DFT (r2SCAN) run on trigonal BaSi₂ (P-3m1), -1.5% biaxial strain parallel to (0001) finished: density of states within about 0.2 eV of the Fermi level = 0.275 states/eV per atom, mean Fermi velocity = 5.758 10⁵ m/s, Drude plasma energy (mean over directions) = 3.375 eV, Drude plasma energy (in the basal plane) = 3.553 eV, Drude plasma energy (along c) = 2.986 eV, resistivity times mean free path, ρλ (mean over directions) = 29.04 10⁻¹⁶ Ω m²
DFT (r2SCAN) run on Ni4HgSb (C2/m) (remark: without LO-TO splitting) finished: highest zone-center phonon frequency = 222 cm⁻¹
hybrid DFT (HSE06) run on Cs₂KAt₃ (P-3m1) finished: calculated band gap = 3.9 eV
MACE-MPA-0 (machine-learned potential) run on SrNi₂Si₂N (I4/mmm), uniaxial strain ε = +2% along [100] finished: volume = 15 Å³ per atom